Simulation summary

Cl2I2MnNi [Cm], +1.6% uniaxial deformation along [001]
functional: rev-vdW-DF2
volume: 25.9 Å³ per atom

MoS4Sn [P-6m2]
functional: PBE+D3(BJ)
formation energy: -0.52 eV per atom

AgCo [P-6m2]
functional: r2SCAN
density of states within about 0.2 eV of the Fermi level: 0.482 states/eV per atom
mean Fermi velocity: 5.656 10⁵ m/s
spin polarisation near the Fermi level: -46.92 %
largest spin moment on one atom: 1.999 μB

NbW3C2N2 [Pmm2]
functional: r2SCAN
longest distance from C to its first shell of neighbours: 2.245 Å

w-BN [P63mc]
functional: LDA (VWN)
remark: doubtful: it includes the strain energy of another functional's geometry
energy relative to the P63/mmc structure: -45.70 meV/atom

Ni3Pd2RuSi3 [Amm2], biaxially strained by +3% in the (001) plane, cell otherwise fixed
functional: PBE
density of states within about 0.2 eV of the Fermi level: 0.522 states/eV per atom

CuF6LiV [P321]
functional: r2SCAN
largest spin moment on one atom: 1.640 μB

Cd3STe2 [Cm], under biaxial strain of -1.2% in the (001) plane
functional: r2SCAN
hole mass (harmonic mean over directions): 0.230 m_e
energy relative to the unstrained cell: 2.332 meV/atom
mean in-plane stress, positive in tension: -0.857 GPa

Ni4Sn2Sr [I4/mcm]
functional: PBE
magnetic moment: 0.00 μB per atom

Na6SiTe [Pmmm]
functional: PBEsol
density: 1.641 g/cm³
mean distance to the nearest neighbour: 2.902 Å
lattice constant a: 5.407 Å
lattice constant b: 5.864 Å
lattice constant c: 9.373 Å
mean distance from the Si site to its 8 nearest neighbours: 2.989 Å

ScGa2AlO6 [R3], R3 order with 54% unlike pairs
functional: PBE
electron effective mass: 0.37 electron masses

Bi2CoRb2 [Cmcm]
functional: PBE
formation energy: -0.07 eV per atom